Crystal & Case & Theory & Remark & Result \\
\hline
carbon on the oxygen site near the interface of a-HfO2 on a-In3GaZn2O8 & z = 2.5 Å into amorphous In3GaZn2O8, with z = 0 at interface 1 & TASK & one site in one model; a metastable level in HSE06; the glass itself may hold the carrier; includes a wider rearrangement of the stack; its depth differs with its charge; the same calculation in HSE06 missed its lab check & transition level above valence band of amorphous In3GaZn2O8 (+3/+2) 1.24 eV \\
N_O + H near the interface of amorphous Al2O3 on amorphous In3GaZn2O8 & z = 0.1 Å into amorphous In3GaZn2O8, with z = 0 at interface 1 & HSE06 & one site in one model; one charge is only metastable; the glass itself may hold the carrier; the passivant doesn't stay bonded at the defect; includes a wider rearrangement of the stack; its depth differs with its charge; this method missed its lab check & transition level above valence band of amorphous In3GaZn2O8 (+4/+3) 2.85 eV \\